Simulation summary

aluminum–ruthenium neutral-atom pair in isolation, lowest electronic state found, relative to the separate atoms | scalar-relativistic ωB97M-V (remark: not checked against measurements) | interaction energy (0.5 Å apart) 1092.6 eV | interaction energy (0.6 Å apart) 618.5 eV | interaction energy (0.7 Å apart) 376.4 eV | interaction energy (0.8 Å apart) 237.0 eV | interaction energy (0.9 Å apart) 150.8 eV | interaction energy (1 Å apart) 94.83 eV
otherwise clean Si(001)-2×1 in which one Ge atom sits in the nearest like top site that has no bond to the site, reaction PH2* → PH* + H* (decomposition of an adsorbed fragment; the group's H moves to a surface Si atom that is two bonds from its site, and its P atom bonds to a surface Ge atom that is two bonds from its site) at the two atoms of one dimer (Si-PH2 and Si-H), 2.36 nm² cell | rev-vdW-DF2//r²SCAN+rVV10 (remark: r2SCAN+rVV10 missed its lab check on barriers; a bare dimer is flat rather than buckled in some state; a spin crossing wasn't calculated; its electronic state is in doubt) | reverse barrier 0.76 eV
SiC (silicon carbide) [F-43m], in tension along [110], other stresses relaxed | r2SCAN | strain energy (at 15% tensile strain) 260.6 meV/atom | strain energy (at 17.5% tensile strain) 336.0 meV/atom | strain energy (at 20% tensile strain) 415.3 meV/atom | strain energy (at 22.5% tensile strain) 496.9 meV/atom | strain energy (at 25% tensile strain) 579.5 meV/atom | strain energy (at 27.5% tensile strain) 662.0 meV/atom
AlH(CH3)2Cl adsorbed on Al-terminated theta-CuAl2(001) | r²SCAN+rVV10//rev-vdW-DF2 (remark: the same calculation in rev-vdW-DF2 missed its lab check; an adsorbate has partly split) | formation energy (against Al(s), CH4(g), HCl(g) and H2(g)) -1.51 eV